First-principles data

| Crystal | Symmetry | Method | Result |
|---|---|---|---|
| YSAG (Y3Sc2Al3O12) | - | r2SCAN | energy spacing of the two uppermost valence bands 0.00 eV |
| Co2ZnGa2 | #127 | r2SCAN | elastic modulus c11 218 GPa; elastic modulus c12 122 GPa; elastic modulus c13 118 GPa; elastic modulus c33 168 GPa; elastic modulus c44 99.1 GPa; elastic modulus c66 68.1 GPa |
| CsLiEu2O4 | Cmcm | r2SCAN | net spin moment 1.50 μB per atom |
| La2SnSb | #63 | r2SCAN+rVV10 | N(E_F) including spin-orbit coupling 0.50 per eV per atom |
| LaRh5Ge2 | Immm | r2SCAN | reflectance at 450 nm 57 %; reflectance at 550 nm 57 %; reflectance at 633 nm 59 %; reflectance at 650 nm 59 % |
| Ta8Ir | #139 | r2SCAN | heat of formation -0.22 eV per atom |
| ZnUF6 | #12 | r2SCAN+U | V/N 17.3 Å³ per atom |
| Ca2MgZn4Si3 | P-4m2 | r2SCAN | V/N 18.4 Å³ per atom |